Computed values

Task: estimate the transition-state theory on optB88-vdW//r2SCAN+rVV10 (no better than guessing on published processes) result for the initial uptake of MoCl5 after the inhibitor 1,3-dimethylimidazol-2-ylidene (100 Pa; a full layer wherever it stays) on bare TiN(100) versus amorphous SiO2 with 4.1 OH per nm² (precursor at 10 Pa) (remark: r2SCAN+rVV10 missed its lab check on sticking probabilities; first steps on ideal surfaces, not a film's selectivity; one patch of a glass that a learned potential made; the slab has a lower form; this approach missed its lab check on selectivity; uptake on SiO2 may be too low; uptake on TiN(100) may be too high).
Answer: log10 of the uptake rate on TiN(100) over that on SiO2 at 250 °C 0.0, log10 of the uptake rate on TiN(100) over that on SiO2 at 400 °C 0.4 and log10 of the uptake rate on TiN(100) over that on SiO2 at 550 °C 1.0

Q: What does r2SCAN with spin–orbit coupling give for tetragonal HfCuSi2 in P4/nmm, No. 129 (structure optimized with r2SCAN)?
A: The (ρ₀λ)_a, constant mean free path is 13.1 ×10⁻¹⁶ Ω m², the c-axis ρ₀λ figure of merit in the constant-mean-free-path approximation is 20.6 ×10⁻¹⁶ Ω m² and the ρ×λ figure of merit (constant mean free path, from the isotropic average of the conductivity tensor) is 14.9 ×10⁻¹⁶ Ω m².

Task: estimate the RPBE//rev-vdW-DF2 result for Ti(N(CH3)2)3Cp adsorbed on Si-terminated C49-TiSi2(021) (axes a < c < b) (remark: the same calculation in rev-vdW-DF2 missed its lab check).
Answer: formation energy referenced to the free CpTi(N(CH3)2)3 molecule 0.46 eV and E_f (vs. Ti(s), CH4(g), NH3(g), H2(g)) 12.29 eV

Q: What does optB88-vdW//rev-vdW-DF2 give for CH3C(C)CH adsorbed on Rh(111) (remark: the same calculation in rev-vdW-DF2 missed its lab check)?
A: The formation energy (reference species: CH4(g), H2(g)) is 3.54 eV.